Calculated properties

When an O vacancy with added H near the interface of amorphous HfO2 on amorphous SiO2 (model 2) (1.0 Å into the amorphous HfO2 from interface 1) is calculated with HSE06 hybrid DFT (remark: one site in one model; a metastable level; the passivant doesn't stay bonded at the defect; its depth differs with its charge; this method missed its lab check), the E_t − E_v (+2/+1), a-HfO₂ is 1.74 eV.